Task: estimate the r²SCAN result for Fe5Rh6Pt (space group Cmmm, No. 65).
Answer: mean Bader charge (Fe) 0.72 e, mean Bader charge (Rh) -0.50 e and mean Bader charge (Pt) -0.60 e

Q: What does r²SCAN give for MgPtCuIn (space group F-43m, No. 216)?
A: The states at Fermi level with spin-orbit coupling is 0.28 per eV per atom.

Q: What does r²SCAN give for V5Pd (space group Cmmm)?
A: The calculated band gap is 0.00 eV.

Task: estimate the r2SCAN+rVV10 result for Ce2SnBr8 (space group C2/m).
Answer: nearest neighbours (Ce–Br) 2.92 Å and nearest neighbours (Sn–Br) 2.94 Å

Task: estimate the r²SCAN result for GaRh2Se4 (space group Fd-3m, No. 227).
Answer: absorption of a small sphere in water (400 to 700 nm) 12 μm²/μm³ and absorption of a small sphere in water (700 to 1350 nm) 4.8 μm²/μm³

Task: estimate the r2SCAN+rVV10 result for Cs2PtAs (space group Amm2).
Answer: nearest neighbours (Pt–As) 2.37 Å, nearest neighbours (Cs–Pt) 3.47 Å and nearest neighbours (Cs–As) 3.58 Å

Q: What does r²SCAN give for La5Si3 (space group I4/mcm)?
A: The mean Bader basin volume (La) is 25.9 Å³ and the mean Bader basin volume (Si) is 32.7 Å³.

Q: What does r²SCAN give for In(SeO3)F (space group P-1, No. 2)?
A: The elastic constant (C44) is 27.7 GPa, the elastic constant (C55) is 22.5 GPa, the elastic constant (C66) is 21.0 GPa, the elastic constant (C14) is 4.1 GPa, the elastic constant (C15) is -2.3 GPa and the elastic constant (C16) is 4.7 GPa.

Q: What does r²SCAN give for La3Pd2Sn7 (space group Cmmm, No. 65)?
A: The mean Bader basin volume (La) is 24.4 Å³, the mean Bader basin volume (Pd) is 22.6 Å³ and the mean Bader basin volume (Sn) is 27.9 Å³.

Q: What does r²SCAN give for ErCuPb (space group P6_3mc, No. 186)?
A: The electrons per atom (filled shells, Er 5d) is 2.2, the band centre from the Fermi level (filled shells, Er 5d) is -2.68 eV, the electrons per atom (filled shells, Cu 3d) is 9.7, the band centre from the Fermi level (filled shells, Cu 3d) is -3.51 eV, the electrons per atom (filled shells, Pb 6s) is 1.5 and the band centre from the Fermi level (filled shells, Pb 6s) is -9.57 eV.

Task: estimate the r²SCAN result for Ni7Au (space group Fm-3m, No. 225).
Answer: log moment slope with log volume 1.32 and hydrostatic bulk modulus 193 GPa

Q: What does r2SCAN+rVV10 give for Tl2PbHfSe4 (space group C2/c, No. 15)?
A: The electron density of states mass is 0.31 m_e, the effective density of conduction states at 300 K is 4.3e+18 per cm³, the distance to the next conduction band is 0.69 eV, the hole mass is 0.32 m_e, the hole density of states mass is 0.34 m_e and the effective density of valence states at 300 K is 5e+18 per cm³.